crystal, space group, functional, remark, alloy formation enthalpy from the R3m parent compounds CuCNS and CuCNSe [meV atom⁻¹]
Cu2C2N2SeS, Pm, LDA, doubtful: it includes the strain energy of another functional's geometry, 1.876